| Crystal | Space group | Method | Result |
|---|---|---|---|
| rhombohedral Na₃Pa₃UN₈ | R3̄m | r²SCAN shifted to the HSE06 gap + spin-orbit coupling | onset of direct absorption at 1 per μm 3.13 eV; calculated onset above band gap 0.37 eV; onset of direct absorption at 10 per μm 3.76 eV; direct absorption at 589 nm 0.00 per μm; efficiency of an ideal solar cell 0.5 μm thick by direct absorption 3.8 % |
| monoclinic Ag₃PuBr₂F₆ | C2/m | r²SCAN+U | sizes of spin moments (with spin-orbit coupling, Pu) 2.62 μB; net spin moment (with spin-orbit coupling) 2.85 μB per formula unit |
| EuMo(PO4)2 | P-1 | r²SCAN+U | mean Bader charge (Eu) 2.07 e; mean Bader charge (Mo) 2.25 e; mean Bader charge (P) 3.88 e; mean Bader charge (O) -1.51 e |
| monoclinic C₁₃H₁₆O₂ | P2₁ | r²SCAN+rVV10 | mean Bader charge (C) 0.14 e; mean Bader charge (H) 0.03 e; mean Bader charge (O) -1.14 e |
| PbHoInBr6 | P-31c | r²SCAN+rVV10 | hole mass (in the ab plane) 1.1 m_e; hole mass (along c) 15 m_e |
| triclinic C₁₁H₁₆Cl₂CuN₄ | P1̄ | r²SCAN+rVV10 | bulk modulus 21 GPa |
| hexagonal Y₃RuGa₃Ge₂ | P6̄2m | r²SCAN | formation energy -0.81 eV/atom |
| hexagonal LaZrPd₄Al₂ | P6̄m2 | r²SCAN | permittivity at 633 nm (ε1) 1.8; permittivity at 633 nm (ε2) 11 |
| tetragonal Y₃Ru₂Rh | P4/mmm | r²SCAN | elastic constant (C11) 208 GPa; elastic constant (C12) 77.7 GPa; elastic constant (C13) 72.1 GPa; elastic constant (C33) 212 GPa; elastic constant (C44) 39.9 GPa; elastic constant (C66) 39.8 GPa |
| trigonal FrIn₃Br₈ | P3̄m1 | r²SCAN+rVV10 | volume 47.8 Å³/atom |
| tetragonal Ba₄Nb₃O₁₀ | I4/mmm | r²SCAN | electrons per atom (filled shells, Ba 5p) 5.9; band centre from the Fermi level (filled shells, Ba 5p) -14.19 eV; electrons per atom (filled shells, Nb 4d) 2.9; band centre from the Fermi level (filled shells, Nb 4d) -5.19 eV; electrons per atom (filled shells, O 2p) 5.0; band centre from the Fermi level (filled shells, O 2p) -5.63 eV |
| monoclinic Ba₂AgIn₂ | C2/m | r²SCAN | interband ε2 (3 eV) 8.9; interband ε2 (5 eV) 3.8 |
| Ag3Bi3SnSe8 | R-3m | r²SCAN+rVV10 | shear modulus 22.5 GPa; Young's modulus 59.6 GPa; Poisson ratio 0.32; density 7.38 g/cm³; hydrostatic bulk modulus 56.2 GPa; universal anisotropy index 0.35 |
| Sc4RuZn3 | P4/mmm | r²SCAN | resistivity times mean free path along worst axis 12.1 ×10⁻¹⁶ Ω m² |
| orthorhombic CuCr₂WO₈ | Cmmm | r²SCAN+U | permittivity at 633 nm (ε1) 5.8; permittivity at 633 nm (ε2) 4.0 |
| tetragonal Al₈Ge | I4/mmm | r²SCAN | plasma frequency 10.24 eV; rms Fermi velocity 13.2 ×10⁵ m/s; resistivity times mean free path 6.53 ×10⁻¹⁶ Ω m²; lowest plasma frequency 10.20 eV; highest plasma frequency 10.31 eV; resistivity times mean free path along best axis 6.34 ×10⁻¹⁶ Ω m² |
| tetragonal NbV₂Ir₃ | P4/mmm | r²SCAN | electrons per atom (filled shells, Nb 4d) 4.2; band centre from the Fermi level (filled shells, Nb 4d) -2.66 eV; electrons per atom (filled shells, V 3d) 3.8; band centre from the Fermi level (filled shells, V 3d) -2.44 eV; electrons per atom (filled shells, Ir 5d) 7.9; band centre from the Fermi level (filled shells, Ir 5d) -3.54 eV |
| hexagonal Zr₅AgSb₃ | P6₃/mcm | r²SCAN | interband ε2 (3 eV) 12; interband ε2 (5 eV) 13 |
| tetragonal Ba₃Sc₂S₆ | I4/mmm | HSE | calculated least direct gap 1.94 eV; calculated band gap with spin-orbit coupling 1.94 eV |
| Li3Cr2(PO4)2F2 | P-1 | r²SCAN+U | effective density of valence states at 300 K 4.8e+20 per cm³; distance to the next valence band of its spin 0.87 eV |
| orthorhombic Cr₂MnCo | Pmmm | r²SCAN | states at the Fermi level per eV per atom of its element (Cr 3d) 0.38; states at the Fermi level per eV per atom of its element (Mn 3d) 0.33; states at the Fermi level per eV per atom of its element (Co 3d) 0.47 |
| tetragonal Mg₄AgZn | I422 | r²SCAN | mean Bader basin volume (Mg) 11.1 Å³; mean Bader basin volume (Ag) 40.0 Å³; mean Bader basin volume (Zn) 34.9 Å³ |
| SrLa2Sn9 | P4/mmm | r²SCAN | mean Bader basin volume (Sr) 18.7 Å³; mean Bader basin volume (La) 23.1 Å³; mean Bader basin volume (Sn) 30.0 Å³ |
| tetragonal CrMn₂SnN | P4/mmm | r²SCAN | resistivity times mean free path along worst axis 62.5 ×10⁻¹⁶ Ω m² |